DFT results

Crystal  Space group  Case  Method  Remark  Result
MgY$_3$N  Pm$\bar{3}$m  $\mathrm{Mg_{Y}}$ (q = 0), 40-atom supercell  r2SCAN  -  avg. 1NN radial relaxation around the defect (+ outward, − inward) 0.045 Å; maximum change in position of a host atom 0.050 Å
Cs$_2$Ca$_2$PAs  P4mm  -  LDA  -  theoretical largest spacing between adjacent energy levels near the Fermi level 1.379 eV; theoretical HOMO-LUMO energy gap ΔE$_{HL}$ 1.379 eV
Ba4Ca8AlPb3  Cm  -  HSE06  -  DOS near E$_F$ (about ±0.4 eV) 0.506 states/eV per atom
Ag2GeSSe2  Cmc21  (010) surface, 3.6 Å film  HSE06  -  surface energy σ 0.17 J/m2
ZrTiCu$_2$Si$_4$  P4mm  $\mathrm{V_{Ti}}$ (q = 0), 32-atom supercell  r2SCAN+SOC  -  DOS near E$_F$ (about ±0.4 eV) 0.393 states/eV per atom
In$_2$Ga$_2$PSb$_3$  R$\bar{3}$m  $\mathrm{V_{In}}$ (q = 0), 32-site supercell, all Δμ = 0 relative to the elemental phases  PBEsol  doubtful  defect formation enthalpy ΔH$_f$ 1.15 eV
Cr$_2$AlC MAX phase  -  $\mathrm{Re_{Al}}$, 1/8 substitution  r2SCAN  doubtful  a-axis lattice constant 2.838 Å; c 12.83 Å; doped-site bond distance d$_{avg}$, averaged over the 12 nearest neighbours 2.753 Å; relative change in volume per atom 2.736 %
YNiB$_4$  I4/mmm  $\mathrm{V_{Ni}}$ (q = 0), 24-site supercell, all Δμ = 0 relative to the elemental phases  HSE06  doubtful: it includes the strain energy of another functional's geometry  defect formation enthalpy ΔH$_f$ 2.90 eV